First-principles data

* TiNbMoSi6 (space group P2): PBEsol electronic DOS in a window of about ±0.2 eV centered on the Fermi energy 0.335 states/eV per atom
* B2 ruthenium aluminide, pressure: 6 GPa: LAK electronic DOS in a window of about ±0.2 eV centered on the Fermi energy 0.755 states/eV per atom, Fermi-surface average of v_F 5.827 10⁵ m/s
* PtNi3Ge4 (space group Pm), -0.5% biaxial strain in the (100) plane: r2SCAN electronic DOS in a window of about ±0.2 eV centered on the Fermi energy 0.324 states/eV per atom
* Mg4PdZn (space group C2/m, no. 12): PBE electronic DOS in a window of about ±0.2 eV centered on the Fermi energy 0.281 states/eV per atom
* Hg3Te2S (space group P-3m1, no. 164): LDA (remark: doubtful) electronic DOS in a window of about ±0.2 eV centered on the Fermi energy 0.479 states/eV per atom
* TaNbGe (space group P3m1, no. 156): LDA (VWN) electronic DOS in a window of about ±0.2 eV centered on the Fermi energy 0.541 states/eV per atom, Fermi-surface average of v_F 4.219 10⁵ m/s
* ScTiInC (space group P-6m2, no. 187), +3.6% [0001]/[11-20] shear strain: PBE electronic DOS in a window of about ±0.2 eV centered on the Fermi energy 0.625 states/eV per atom, E_strained − E_unstrained 3.663 meV/atom, shearing stress 1.886 GPa
* TaMo4 (space group Fmmm, no. 69): WC electronic DOS in a window of about ±0.2 eV centered on the Fermi energy 0.519 states/eV per atom
* GaAlNSb (space group Pmc21), on the lattice of GaAlNAs: r2SCAN electronic DOS in a window of about ±0.2 eV centered on the Fermi energy 0.118 states/eV per atom
* GeWS3Se (space group P3m1, no. 156): PBEsol electronic DOS in a window of about ±0.2 eV centered on the Fermi energy 0.335 states/eV per atom
* MnCoAl2 (space group P4/mmm, no. 123), (110)-plane biaxial strain: +1.2%: optB88-vdW electronic DOS in a window of about ±0.2 eV centered on the Fermi energy 0.685 states/eV per atom, Fermi-surface average of v_F 2.982 10⁵ m/s, spin polarization near the Fermi level -64.37 %, highest spin moment of any atom 1.546 μ_B
* Pt2Ge (space group P6_3/mmc, no. 194), fixed Co2Ge cell: LDA electronic DOS in a window of about ±0.2 eV centered on the Fermi energy 0.400 states/eV per atom
* TiReS4 (space group P-6m2, no. 187): LDA electronic DOS in a window of about ±0.2 eV centered on the Fermi energy 0.733 states/eV per atom, highest spin moment of any atom 0.000 μ_B
* Ru3Ir (space group Pmm2, no. 25): AM05 electronic DOS in a window of about ±0.2 eV centered on the Fermi energy 0.789 states/eV per atom, Fermi-surface average of v_F 5.923 10⁵ m/s
* WPtS4 (space group P-6m2), +2% biaxial strain in the (0001) plane: PBE electronic DOS in a window of about ±0.2 eV centered on the Fermi energy 0.482 states/eV per atom
* Si3C (space group P3m1): vdW-DF-C09 electronic DOS in a window of about ±0.2 eV centered on the Fermi energy 0.239 states/eV per atom, Fermi-surface average of v_F 5.329 10⁵ m/s
* B2 ScAl (space group Pm-3m, no. 221), (001)-plane biaxial strain: -1%: PBEsol electronic DOS in a window of about ±0.2 eV centered on the Fermi energy 0.407 states/eV per atom, Fermi-surface average of v_F 4.476 10⁵ m/s, E_strained − E_unstrained 0.718 meV/atom, average in-plane normal stress (+ tensile, − compressive) -0.592 GPa
* Ru2PtNi (space group P3m1): PBEsol electronic DOS in a window of about ±0.2 eV centered on the Fermi energy 1.321 states/eV per atom
* ReMn5Pt2 (space group P4/mmm, no. 123): PBE electronic DOS in a window of about ±0.2 eV centered on the Fermi energy 0.783 states/eV per atom, spin polarization near the Fermi level -6.00 %, highest spin moment of any atom 3.139 μ_B
* Re2AgGa (space group P4/mmm, no. 123): BLYP electronic DOS in a window of about ±0.2 eV centered on the Fermi energy 0.891 states/eV per atom, Fermi-surface average of v_F 4.372 10⁵ m/s
* HfSiC2 (space group P-6m2, no. 187): r2SCAN+rVV10 electronic DOS in a window of about ±0.2 eV centered on the Fermi energy 0.159 states/eV per atom, Fermi-surface average of v_F 5.051 10⁵ m/s
* TaW2MoN4 (space group P-3m1, no. 164), biaxially strained by -2.4% in the (0001) plane, cell otherwise fixed: PBE electronic DOS in a window of about ±0.2 eV centered on the Fermi energy 0.399 states/eV per atom
* La2Co3 (space group Cmce, no. 64), (001)-plane biaxial strain: +2%: PBEsol electronic DOS in a window of about ±0.2 eV centered on the Fermi energy 0.973 states/eV per atom, spin polarization near the Fermi level -31.32 %, E_strained − E_unstrained 1.349 meV/atom, average in-plane normal stress (+ tensile, − compressive) 0.623 GPa
* In2GaAs2Sb (space group P-3m1, no. 164), (0001)-plane biaxial strain: -0.8%: PBE electronic DOS in a window of about ±0.2 eV centered on the Fermi energy 0.487 states/eV per atom, E_strained − E_unstrained 0.567 meV/atom, average in-plane normal stress (+ tensile, − compressive) -0.535 GPa
* Zr2Ti3N5 (space group R-3m, no. 166), uniaxial [1-100] strain of +2%: PBE electronic DOS in a window of about ±0.2 eV centered on the Fermi energy 0.420 states/eV per atom, E_strained − E_unstrained 4.523 meV/atom, uniaxial stress σ (positive in tension) 6.983 GPa
* fluorite-type LuH2 (space group Fm-3m): LDA electronic DOS in a window of about ±0.2 eV centered on the Fermi energy 0.193 states/eV per atom, Fermi-surface average of v_F 7.103 10⁵ m/s
* Ti2GaAl (space group Pmmm, no. 47), (001)-plane biaxial strain: +1%: PBE electronic DOS in a window of about ±0.2 eV centered on the Fermi energy 0.848 states/eV per atom, E_strained − E_unstrained 1.805 meV/atom, average in-plane normal stress (+ tensile, − compressive) 2.160 GPa
* Ni4GeSi3 (space group Pm, no. 6): r2SCAN+rVV10 electronic DOS in a window of about ±0.2 eV centered on the Fermi energy 0.259 states/eV per atom
* RuPt2Te6 (space group C2/m, no. 12): vdW-DF-C09 electronic DOS in a window of about ±0.2 eV centered on the Fermi energy 0.474 states/eV per atom
* hafnium nitride (HfN) (space group P6_3/mmc, no. 194), uniaxial [0001] strain of +2.4%: revPBE electronic DOS in a window of about ±0.2 eV centered on the Fermi energy 0.296 states/eV per atom, E_strained − E_unstrained 9.950 meV/atom, uniaxial stress σ (positive in tension) 10.98 GPa
* WMo (space group Cmme): PW91 electronic DOS in a window of about ±0.2 eV centered on the Fermi energy 0.561 states/eV per atom, Fermi-surface average of v_F 7.340 10⁵ m/s
* Ta2TiC3 (space group P-3m1): LDA electronic DOS in a window of about ±0.2 eV centered on the Fermi energy 0.317 states/eV per atom